Simulation summary

With r2SCAN, we obtain for Zr6TiZn5 (space group #65) a zz component of the Ti electric-field-gradient tensor in its principal axis system of 0.45 ×10²¹ V/m², a quadrupole asymmetry parameter for titanium of 0.15, a size of the Ti NMR quadrupolar coupling C_Q of 2.68 MHz and a maximum titanium nuclear quadrupole resonance (NQR) frequency of 0.574 MHz.
Calculations on Tl3Pb2US6 (space group #12) with r2SCAN+rVV10 yield a d_NN(U–S) of 2.63 angstrom, a d_NN(Pb–S) of 2.94 angstrom and a d_NN(Tl–S) of 3.11 angstrom.
Calculations on La5NS4 (space group R-3m) with r2SCAN yield a d_NN(La–N) of 2.70 angstrom and a d_NN(La–S) of 2.91 angstrom.
Calculations on RbNa2HfCl8 (space group #10) with r2SCAN+rVV10 yield a calculated band gap E_g of 0.00 eV.
Calculations on the 99Ru Mössbauer spectrum of Zr5Ru4Ga (space group P4/mmm) with r2SCAN yield a mean IS (vs. metallic Ru) of -0.04 mm/s.
Calculations on Fe2IrSi (space group #99) with r2SCAN yield a density of states at the Fermi level with spin-orbit coupling of 0.32 per eV per atom and a SOC-corrected cohesive energy of 5.37 eV per atom.
Calculations on KCeCu2P2 (space group P-3m1) with r2SCAN yield a m(Ce) of 0.89 μ_B.
With r2SCAN+rVV10, we obtain for C17H13ClN2O (space group #2) a formation energy per atom of -0.03 eV per atom.